DFT results

- monoclinic Al8P5BiAs2 [Pm]: LC-ωPBE (remark: doubtful: it includes the strain energy of another functional's geometry) E_mix (ref. Al8P5As3 and Al8P5Bi3, both Pm) 9.311 meV per atom